Calculated properties

We ran LDA on CrSCl [P3m1] (at 4 GPa) and found that its largest on-site spin moment is 2.660 Bohr magnetons, its spin-orbit-induced magnetic anisotropy energy (positive for an easy axis) is 0.022 meV per atom, its Ku is 0.209 MJ/m³ and its orbital contribution to the magnetic moment of the most magnetic element is -0.019 Bohr magnetons.
We ran HSE on AgKRbP [P21/m, #11] and found that its formation energy from the elements is -0.35 eV/atom.
We ran PET-OMAD-S (machine-learned potential) on Sc8Au6InGa [C2/m] and found that its G_Hill is 35.55 GPa, its VRH Young's modulus is 95.39 GPa, its isotropic Poisson ratio (VRH) is 0.342, its aggregate compressional wave velocity VP is 3.976 km s⁻¹, its speed of sound (shear waves, polycrystal) is 1.949 km s⁻¹ and its Debye temperature from elastic wave velocities is 243.6 K.
When SnSTe [Pm, #6] (Pm ordering, 63% unlike pairs) is calculated with HSE (remark: doubtful: it includes the strain energy of another functional's geometry), the energy difference ΔE with respect to the Aem2 ordered configuration is -62.00 meV per atom.
We ran GGA-PBEsol on IrRuMoO6 [P-3m1, #164] and found that its calculated band gap is 0.00 eV.
When C6H3Cl2NO2 [P21/m, #11] (at 6 GPa) is calculated with r²SCAN+D3(BJ) (remark: without LO-TO splitting), the highest Γ-point phonon frequency is 3283 cm-1.
When Ti2HgC [R-3m, #166] is calculated with GGA-PBEsol, the formation energy from the elements is -0.69 eV/atom.
We ran rSCAN on rock-salt YSe [Fm-3m] and found that its DOS within ~0.2 eV of EF is 0.491 states/eV per atom and its ⟨vF⟩ is 8.572 10⁵ m/s.
We ran mBJ on Zr2MgCaO6 [Pmn21, #31] and found that its effective mass of electrons is 1.34 m_0.
We ran GGA-PBEsol on fluorite-type nickel disilicide ((001) in-plane biaxial strain of +0.75%) and found that its minimum optical phonon frequency ω_min at the Γ point (imaginary modes negative) is 305.6 cm-1.
We ran r²SCAN+D3(BJ) on LaH2Br [R-3m, #166] (remark: doubtful: two programs disagree under rev-vdW-DF2) and found that its mh* (harmonic average over directions) is 0.565 m_0.
When TiGeO4 [I-4, #82] is calculated with DD-RSH-CAM, the calculated band gap is 9.41 eV.
When Hg5MgSe6 [R3, #146] is calculated with r²SCAN, the mass per unit volume is 7.138 g/cm3, the average nearest-neighbour interatomic distance is 2.638 Å, the unit cell dimension a is 7.526 Å, the c-axis lattice parameter is 21.36 Å and the ⟨dNN⟩ (Hg site, 4-fold coordination) is 2.680 Å.
When EuLi2GeS4 [I-42m, #121] (+1.5% (100) biaxial strain, out-of-plane dimension fixed) is calculated with r²SCAN, the magnetic moment per atom is 0.88 μB/atom.
We ran HSE on ZnCu3Te4 [P-43m, #215] and found that its DOS within ~0.2 eV of EF is 0.378 states/eV per atom.
When Co7Mo3W2Nb [R3m, #160] is calculated with r²SCAN, the formation energy from the elements is 0.06 eV/atom.